DFT results

r²SCAN with spin–orbit coupling gives ZrFeP [Pnma, #62] a magnetocrystalline anisotropy constant of 0.054 MJ/m³ and a magnetic anisotropy ΔE of 0.015 meV per magnetic atom.
r2SCAN predicts that Cu2VO5 [Pnnm, #58] has an AFM–PM transition temperature T_N of 41 K, a width of the magnon spectrum of 94 meV and a fastest spin-wave speed of 49 km/s.
r²SCAN with spin–orbit coupling gives YFeRhGe2 [I-4m2, #119] a m_orb(Fe) for M ∥ c of 0.054 μB, a m_orb(Rh) for M ∥ c of 0.014 μB, a μ_orb of Fe (spins ∥ [1 −1 0]) of 0.070 μB and a μ_orb of Rh (spins ∥ [1 −1 0]) of 0.011 μB.
r²SCAN with HSE06 band edges predicts that a Nb_Zr center in Sr2Zr3O8 [C2/m, #12] (site 4h at 0 0.26 0.5, in the growth that favours it most) (remark: further charges may be stable) has a formation energy ΔE_f with the Fermi level at the center of the bandgap of -1.12 eV.
r2SCAN gives Ba3InGa [C2/m, #12] a magnitude of the Ga quadrupole coupling constant of 4.23 MHz and a highest-frequency Ga NQR line of 2.30 MHz.
HSE06 predicts that a Co_i center in a-O-Zr (33.3 at.% Zr, balance O) (mean over sites) (remark: this method failed its lab check; a learned potential made the glass) has an ε(+4/+2) − E_v of 1.10 eV and an E_c − ε(+4/+2) of 4.11 eV.
r²SCAN with HSE06 band edges predicts that a Lu_i center in Lu2WO6 [P212121, #19] (remark: further charges may be stable) has an E_c − ε(+3/+2) of 1.16 eV and an E_c − ε(+2/+1) of 0.82 eV.
r2SCAN predicts that iridium-193 Mössbauer spectra of HfIr2Cu [P4/mmm, #123] has a quadrupole splitting ΔE_Q of Ir of 2.04 mm/s, a zz component of the Ir electric-field-gradient tensor in its principal axis system of 12.3 ×10²¹ V/m² and an asymmetry parameter η of the Ir EFG tensor of 0.70.
r²SCAN+rVV10 with HSE06 band edges gives R-3m Y2C(0001) on Fm-3m PbSe(100) (remark: this method failed a lab check: a barrier's change between two metals on one substrate) a Schottky barrier Φ_n of 0.17 eV and a Schottky barrier Φ_p of -0.01 eV.
HSE06 with spin–orbit coupling gives hole-type charge carriers in InAsO3 [R3m, #160] a thermoelectric power (TEP) at 300 K with doping of 1e+18 per cubic centimetre of 771 μV K⁻¹, a thermoelectric power (TEP) at 300 K with doping of 1e+19 per cubic centimetre of 573 μV K⁻¹, a thermoelectric power (TEP) at 300 K with doping of 1e+20 per cubic centimetre of 376 μV K⁻¹ and a thermoelectric power (TEP) at 300 K with doping of 1e+21 per cubic centimetre of 187 μV K⁻¹.
r2SCAN gives a V_Si^0 center in Mg2SiO4 (magnesium orthosilicate) [Cmc21, #36] (Si-rich) a formation enthalpy of 12.74 eV.
r²SCAN+rVV10 predicts that Sr3ZnBi [C2/m, #12] has a Bader volume averaged over Sr sites of 28.4 Å3, a Bader volume averaged over Zn sites of 41.9 Å3 and a Bader volume averaged over Bi sites of 61.1 Å3.
r2SCAN gives NiPdAs [P-62m] a first (lowest) plasmon energy of 18.06 eV and a width of the photon-energy range with hyperbolic dispersion of 0.00 eV.
DD-RSH-CAM predicts that Cr on Cu's site in CaYCuTeSe2 [Cmcm] has an ε(+1/0) − E_v of 0.65 eV and an E_c − ε(+1/0) of 1.09 eV.
r2SCAN gives MgAg4Ga4 [C2/m, #12] an elastic tensor component C44 of 8.8 GPa and an elastic tensor component C15 of 0.1 GPa.
r2SCAN gives SrPtGa2 [Cmcm] a zz component of the Pt electric-field-gradient tensor in its principal axis system of -8.32 ×10²¹ V/m² and an asymmetry parameter η of the Pt EFG tensor of 0.80.